1. regular Si-N bond adjacent to the Si3N4/Si(001) interface, 1.7 Å into the amorphous Si3N4 from interface 2, total charge 0, reaction: among the atoms of Si-N + H2, a step that breaks H-H and forms Si-H and N-H: DFT-HSE06 (remark: one path at one site in one model; a more direct path may be much lower; not checked against measurements) ΔE_TS vs. neutral site + H2(g) 3.26 eV
2. O vacancy near the interface of orthorhombic HfO2(100) on amorphous SiO2, 5.8 Å into the orthorhombic HfO2 from interface 1, total charge 0, reaction: among the atoms of the O vacancy + H2, a step that breaks Hf-H and forms Hf-H and Hf-H: DFT-HSE06 (remark: one path at one site in one model; a more direct path may be much lower; a doubtful saddle; no saddle lies above both ends; not checked against measurements) ΔE_TS vs. neutral site + H2(g) -0.37 eV